Calculated properties

| formula | space group | case | theory | remark | result |
|---|---|---|---|---|---|
| Ga$_2$Si$_2$O$_7$ | P-1, No. 2 | spin-unpolarized | r²SCAN | - | enthalpy of formation -2.56 eV atom⁻¹ |
| MgTe0.6875S0.3125/Zn0.3125Mg0.6875Se0.3125Te0.6875 interface grown on MgTe0.6875S0.3125(110) | - | - | HSE06+SOC | - | conduction band lineup (Zn0.3125Mg0.6875Se0.3125Te0.6875 measured from MgTe0.6875S0.3125) -0.0714 eV; valence band lineup (MgTe0.6875S0.3125 measured from Zn0.3125Mg0.6875Se0.3125Te0.6875) -0.225 eV; calculated bandgap of MgTe0.6875S0.3125 2.72 eV; calculated bandgap of Zn$_{0.3125}$Mg$_{0.6875}$Se$_{0.3125}$Te$_{0.6875}$ 2.42 eV |
| TiMo$_7$ | P4/mmm, No. 123 | - | r²SCAN | - | atomic volume 15.6 A^3/atom |
| BiOBr monolayer supported on Pd(111) | - | - | r2SCAN+rVV10 | - | W$_{ad}$ (unrelaxed) 0.649 J/m2; interlayer spacing at the contact 2.53 angstrom; WF of the contact 5.31 eV; vacuum level shift on adding the 2D layer -0.680 eV |
| R-3c LaCuO3(01-12) on P63mc ZnO(11-20) | - | - | r2SCAN+rVV10 | this method failed a lab check: work of separation | work of separation 2.48 J/m2 |
| InGeSe | R-3m, No. 166 | - | HSE | - | electron Fermi-surface complexity factor calculated with the HSE06 hybrid functional 0.9; HSE06 conduction-band effective mass in the light-mass direction 0.08 m_0; maximum eigenvalue of the electron effective mass tensor at the HSE06 level 0.08 m_0; HSE06 minimum direct CB1–CB2 splitting near the CBM 0.87 eV; assured Fermi surface complexity factor for electrons from HSE06 0.9; assured DOS mass m$_d$* for electrons from HSE06 0.08 m_0 |
| cubic Ag(111) deposited on rhombohedral La$_4$Ti$_3$O$_{12}$(0001) | - | - | r2SCAN+rVV10 | - | smallest cross-interface atomic separation 2.68 angstrom; dipole potential step across the interface 1.87 eV |
| double perovskite Ba$_2$YNbO$_6$ | - | - | r²SCAN | - | bulk elastic modulus 148 GPa |
| monoclinic Ga$_4$GeO$_8$(001)/cubic InP(110) junction | - | - | r2SCAN+rVV10 with HSE06 band edges | - | valence band lineup (Ga$_4$GeO$_8$ measured from InP) -2.61 eV; conduction band lineup (Ga$_4$GeO$_8$ measured from InP) 0.258 eV |
| Fm-3m NaCl(100) on R-3m NaLuS2(10-14) | - | - | r2SCAN+rVV10 with HSE06 band edges | - | valence band lineup (NaCl measured from NaLuS$_2$) -2.74 eV; conduction band lineup (NaCl measured from NaLuS$_2$) 0.703 eV |
| cubic PrCd(110) deposited on cubic Mg$_2$Ge(110) | - | - | r2SCAN+rVV10 | this method failed a lab check: work of separation | work of separation 1.54 J/m2 |
| orthorhombic Cr$_3$C(010) deposited on hexagonal CdSe(10-10) | - | - | r2SCAN+rVV10 | - | smallest cross-interface atomic separation 2.43 angstrom; dipole potential step across the interface 0.223 eV |